The (111) surface of Ba2MgH6 (space group Fm-3m) (18.4 Å film) was studied in HSE06, where its ionization potential equals 4.3 eV.
orthorhombic RbAgZnS2 (space group Cmme, no. 67) was studied in PET-MAD-S 1.6 (machine-learned potential), where its V/N equals 25 Å³ per atom.
The (100) face of orthorhombic TaPd2 (space group Immm, no. 71) (4.3 Å thick film) was studied in PET-MAD-S 1.6 (machine-learned potential), where its specific surface energy equals 2.4 J/m².
Within PBEsol, a neutral Hf vacancy defect (site 2 of 2) in rhombohedral CaHf4S8 (space group R-3m, no. 166) (26 atoms per supercell) is found to have a density of states within about 0.4 eV of the Fermi energy of 0.346 states/eV per atom.
The (010) surface of Hf5C4N (space group Immm) (6.9 Å film) was studied in HSE06, where its calculated energy gap equals 0.0 eV.
Sb substituting for Bi in PtBiSe (space group P213) (1 in 8) was studied in PBEsol, where its energy of substitution equals -0.2 eV.
Within r2SCAN, tetragonal AuIn8 (space group I4/mmm, no. 139) is found to have a density of states within about 0.2 eV of the Fermi energy of 0.404 states/eV per atom.
Within PBEsol, the (010) surface of Zr2Ti3N5 (space group Immm) (4.4 Å film) is found to have a calculated energy gap of 0.0 eV.
Within HSE06, the (010) surface of RbKC2 (space group Pnma) (14.3 Å film) is found to have a calculated energy gap of 3.6 eV.
Fe substituting for Mo (site 1 of 3) in WMo3S6Te2 (space group P3m1) (1 in 9) was studied in r2SCAN, where its total spin moment per cell equals 2 μB and its largest atomic spin magnetic moment equals 1.812 μB.
Within PBEsol, the (11-20) face of rhombohedral Zr2Mo2C3 (space group R3m, no. 160) (6.3 Å thick film) is found to have a WF of 3.5 eV.
The (110) face of monoclinic PtNiSb4 (space group P2/m, no. 10) (9.5 Å thick film) was studied in r²SCAN-L (remark: doubtful: it includes the strain energy of another functional's geometry), where its specific surface energy equals 0.6 J/m².
Mn substituting for Ta (next to 8 Nb) in Ta4Nb5 (space group P-3m1) (1 in 16) was studied in r²SCAN+rVV10, where its density of states within about 0.4 eV of the Fermi energy equals 1.250 states/eV per atom.
Within AM05, orthorhombic AgHgSCl (space group Pmma, no. 51) is found to have a CBM effective mass of 0.38 m_e.
Within mBEEF, the (110) face of monoclinic Zr6C5 (space group C2/m, no. 12) (14.2 Å thick film) (remark: doubtful: it includes the strain energy of another functional's geometry) is found to have a specific surface energy of 2.3 J/m².
monoclinic Fe2Co5NiPd4 (space group Cm, no. 8) was studied in PET-OMat-S (machine-learned potential), where its G_VRH equals 66.61 GPa, its E_VRH equals 173.0 GPa, its largest normal-mode wavenumber at the simulation cell's Brillouin-zone center equals 242.5 cm⁻¹, its energy relative to the composition-weighted average of Fe2Co5Ni5 and Fe2Co5Pd5 in their C2/m forms equals 7.485 meV/atom, its Poisson's ratio (Voigt–Reuss–Hill average) equals 0.299 and its longitudinal sound speed in the polycrystalline material equals 4.889 km/s.
A neutral S-on-In antisite defect (next to 1 Ga and 3 Se) in a sheet of In3GaSe3S (32-atom supercell, elemental reference states) was studied in SevenNet-l3i5+D3(BJ) (machine-learned potential), where its defect formation enthalpy ΔHf equals 1.7 eV.
A Na atom occupying a Sr lattice site (9-fold site) in orthorhombic Sr5Ag2In (space group Fmmm, no. 69) (sublattice concentration 1/20) was studied in PBEsol, where its energy of substitution equals 0.5 eV.
Within r²SCAN+SOC, BaYAu2 (space group P4/mmm) is found to have a density of states within about 0.4 eV of the Fermi energy of 0.697 states/eV per atom.
Within PBEsol, O substituting for N (site 2 of 3) in Ga6Al2N3As5 (space group P1) (1 in 6) (remark: doubtful) is found to have an energy of substitution of -2.0 eV.
Within LDA, a neutral Br-on-Y antisite defect in a sheet of yttrium(III) bromide (YBr3) (32 atoms per supercell) is found to have a total spin moment per cell of 2 μB and a largest atomic spin magnetic moment of 0.707 μB.
The (010) face of monoclinic ScHf5C6 (space group C2/m, no. 12) (14.7 Å thick film) was studied in r2SCAN, where its WF equals 3.8 eV.
Within r2SCAN, a Lu atom occupying an Y lattice site in cubic SrYIr4 (space group F-43m, no. 216) (sublattice concentration 1/4) is found to have a lattice constant a of 7.604 Å, an avg. dopant–NN distance (16 neighbors) of 3.170 Å and a relative variation of the volume per atom of -0.348 %.
ZnGaNO (space group Pmc21) was studied in HSE06, where its calculated energy gap equals 2.7 eV.
monoclinic Ga2Al2NP3 (space group Cm, no. 8) was studied in HSE06, where its shortest interatomic contact equals 1.938 Å.
monoclinic Cu8In6Sn6BiSb3 (space group Pm, no. 6) was studied in HSE06 (remark: doubtful: it includes the strain energy of another functional's geometry), where its energy relative to the composition-weighted average of Cu4In3Sn3Sb2 and Cu4In3Sn3Bi2 in their R3m forms equals 0.968 meV/atom.
Within LDA (VWN), ZrTiAg8 (space group C2/m) (remark: doubtful: it includes the strain energy of another functional's geometry) is found to have an energy relative to the composition-weighted average of ZrAg4 and TiAg4 in their Immm forms of 1.442 meV/atom.
orthorhombic Ca2Ga2O5 (space group Ima2, no. 46) was studied in PBE0, where its calculated maximum gap around the Fermi energy equals 4.744 eV and its calculated energy gap between occupied and unoccupied states equals 4.744 eV.
Within N12-SX, the (100) face of orthorhombic RbO4Br (space group Pnma, no. 62) (4.7 Å thick film) is found to have a calculated energy gap of 6.2 eV.
An Al atom occupying a Sn lattice site (site 1 of 3) in orthorhombic Sn3Ge5 (space group Pmm2, no. 25) (sublattice concentration 1/12) was studied in r²SCAN+D3(BJ), where its energy of substitution equals 0.0 eV.
Within PBEsol, a N atom occupying an O lattice site (site 1 of 6) in 9M-barium iridium trioxide (sublattice concentration 1/18) is found to have a lattice constant a of 9.914 Å, a unit-cell parameter b of 5.732 Å, a c of 14.97 Å, an avg. dopant–NN distance (2 neighbors) of 1.933 Å and a relative variation of the volume per atom of -0.316 %.
triclinic TlHgInBrCl5 (space group P1, no. 1) was studied in HSE06 (remark: doubtful: it includes the strain energy of another functional's geometry), where its energy relative to the composition-weighted average of TlHgInCl6 and TlHgInBr6 in their P312 forms equals -1.335 meV/atom.